crystal	symmetry	system	functional	remark	electron affinity [eV]	observed
GeZrO4(100) slab	No. 65	13.1 Å film	HSE06@PBE	-	6.2	-
bulk Janus 3R-MoSSe	-	atomically thin sheet, 1 layer	PBE+D3(BJ)	doubtful	3.6	-
InGaAlP3(11-20) slab	No. 156	7.9 Å film	DFT (PBEsol)	-	4.2	-
Si(001) slab	-	6.8 Å film, hydrogen-capped	DFT (PBE)	-	3.6	-
GaAl2P3(11-20) slab	No. 156	5.8 Å film	HSE06@PBE	-	4.9	-
InTe(010) slab	No. 12	6.7 Å film	PBE+D3(BJ)	-	4.6	-
SiO2(100) slab	No. 33	12.7 Å film	PBE+D3(BJ)	-	4.5	SiO2 (amorphous): electron affinity = 0.9 eV (300 K, approximate)
WSeTe	No. 186	atomically thin sheet, 2 layers	DFT-LDA	doubtful	4.6	-
TiGe2O6(001) slab	No. 5	11.6 Å film	revPBE	-	4.6	-
Li3AlGa2S6	C2	sheet, 2 layers	PBE+D3(BJ)	-	4.5	-
ZnGeCl6	-	atomically thin sheet	DFT (PBE)	-	5.2	-
ScAlO3(11-20) slab	No. 161	10.1 Å film	PW91	-	2.8	-
HfZr3O8	Immm	(001) surface, 10.4 Å film	AM05	-	4.2	-
BiSbSeTe2	R3m	sheet, 1 layer	revPBE+D3(BJ)	-	4.3	-
SnPtS2Se2	P2/m	sheet, 2 layers	HSE06@PBE	-	4.6	-
Ba2LaTaO6(010) slab	No. 12	9.1 Å film	DFT (PBEsol)	-	2.9	-